First-principles data

[r²SCAN] In-Ga-Zn oxide (amorphous, 3:1:1 metal atomic ratio), In atom (bonded to 5 O; 3.48 Å from the defect) at an O vacancy holding two H (charge 0; as two H on metals; the missing O was bonded to 1 In and 3 Zn; nearest metals Zn at 1.9 Å, Zn at 2.1 Å, In at 2.1 Å, Zn at 2.8 Å and Zn at 3.3 Å) (remark: not checked against measurements; a learned potential made the glass; with the core hole its sign may differ): initial-state In 1s binding energy relative to the average for indium in the defect-free film = 0.11 eV, In 1s BE shift (initial state only, same atom, defective minus pristine) = -0.05 eV
[r2SCAN+rVV10] 0.5 ML O(3-fold hollow)/Mo(110)-(2×1), F atom (in F5W; bonded to W; one of 3 alike) of the adsorbed product of the step WF6 → WF5* + F*, adsorption density 0.89 nm⁻² (remark: the product may have lower forms): length of the F–W bond = 1.85 Å, vertical offset Δz from the highest non-H atom of the pre-adsorption surface = 2.7 Å
[r2SCAN+rVV10] an adatom of N on free-standing monolayer h-BN (remark: such values missed their lab check): donor level (0/+1) above E_v = -0.18 eV, absolute (+1/0) transition level (vacuum level = 0) = -6.22 eV, acceptor ionization energy (-1/0) = 2.00 eV, absolute (0/-1) transition level (vacuum level = 0) = -4.05 eV
[ωB97M-V//ωB97X-D3(BJ)] formation of the H⁺ fragment ion from gaseous AsHCl2⁺ by neutral loss of AsCl2 (remark: not checked against measurements): ΔE_diss(0 K) = 6.17 eV